Calculated properties

BiInHf2O8 (P2)
functional: DFT (r2SCAN)
formation energy per atom: -2.5 eV atom⁻¹

Ta2N3F (C2/m)
functional: DFT (r2SCAN)
formation energy per atom: -1.7 eV atom⁻¹

HfZr4Ta2Nb3Al30 (I4mm)
functional: DFT (r2SCAN)
formation energy per atom: -0.4 eV atom⁻¹

Hf7ZrO16 (P-42m)
functional: DFT (r2SCAN)
formation energy per atom: -3.8 eV atom⁻¹

Ca2Mn2ZnAs2O2 (I4/mmm)
functional: DFT (r2SCAN)
formation energy per atom: -1.6 eV atom⁻¹

Cd7SnTe8 (F-43m)
functional: r²SCAN+rVV10
formation energy per atom: -0.4 eV atom⁻¹

Ta8Ni7B6 (R-3)
functional: DFT (r2SCAN)
formation energy per atom: -0.3 eV atom⁻¹

monoclinic InVO4 (C2/m)
functional: DFT (r2SCAN)
formation energy per atom: -2.3 eV atom⁻¹

TaRu2Be (Fm-3m)
functional: DFT (r2SCAN)
formation energy per atom: -0.4 eV atom⁻¹

δ-HfN
functional: DFT (r2SCAN)
formation energy per atom: -1.9 eV atom⁻¹
measured: formation enthalpy -88.2 kcal/mol (B1, 298 K)

Ti2Ta5V2Ge3C6 (P6_3/mmc)
functional: DFT (r2SCAN)
formation energy per atom: -0.7 eV atom⁻¹

Ta4Ga2N (P4/mmm)
functional: DFT (r2SCAN)
formation energy per atom: -0.4 eV atom⁻¹